## orthorhombic WRhPt3Ni [Cmcm]
AM05 results
remark: doubtful: it includes the strain energy of another functional's geometry
E_form: -0.16 eV per atom

## orthorhombic Ti3Sn
LDA results
remark: doubtful: it includes the strain energy of another functional's geometry
E_form: -0.34 eV per atom

## hexagonal NaICl2 [P63/mmc]
HSE06 results
E_form: -1.07 eV per atom

## monoclinic In8N2As4BiSb [Cm]
PBEsol results
E_form: 0.10 eV per atom

## NiCu2Sn4 [R-3m]
PBEsol results
E_form: -0.10 eV per atom

## tetragonal ordered Ta2Se0.25S0.75 [I4mm]
mBEEF results
remark: doubtful: it includes the strain energy of another functional's geometry
E_form: -0.49 eV per atom

## hexagonal perovskite Ba5Nb4O15
HSE06 results
E_form: -3.02 eV per atom

## Sc2Zr3Zn2 [R3m]
r²SCAN+SOC results
remark: doubtful: it includes the strain energy of another functional's geometry
E_form: -0.19 eV per atom

## MgScZr2 [Pmm2]
PBEsol results
E_form: 0.02 eV per atom

## tetragonal Mg4Au3Ga [P4/mmm]
PET-OMat-S (machine-learned potential) results
E_form: -0.50 eV per atom

## cubic ordered In0.75Ga0.25Sb [Pm-3m]
SevenNet-0 (machine-learned potential) results
E_form: 0.01 eV per atom

## orthorhombic WTe2 (tungsten telluride) [Pmn21]
MS-PBEl results
remark: doubtful: it includes the strain energy of another functional's geometry
E_form: -0.10 eV per atom
measured: formation enthalpy = -38 kJ/mol (single crystal, 298.15 K, fluorine combustion calorimetry)

## Cu4SnSiTe6 [Cm]
MACE-MPA-0 (machine-learned potential) results
E_form: -0.14 eV per atom

## trigonal BaLa2Co [P-3m1]
AM05 results
E_form: 0.02 eV per atom

## tetragonal Cs2LiAgBr3Cl [P4mm]
PBEsol results
E_form: -1.52 eV per atom

## Hf3Se [I-4]
HSE06 results
remark: doubtful: it includes the strain energy of another functional's geometry
E_form: -0.63 eV per atom